Calculations on Zr$_3$GeO$_8$ (space group I-42m, #121) with r²SCAN yield a calculated widest DOS gap near the Fermi level E$_F$ of 4.611 eV and a calculated E$_{LUMO}$ − E$_{HOMO}$ of 4.611 eV.

With HSE06@PBE, we obtain for a Ga-on-Al substitution (next to 4 As) in Al$_3$PAs$_2$ (space group I-4m2, #119) (1 in 15) a calculated widest DOS gap near the Fermi level E$_F$ of 2.096 eV and a calculated E$_{LUMO}$ − E$_{HOMO}$ of 2.096 eV.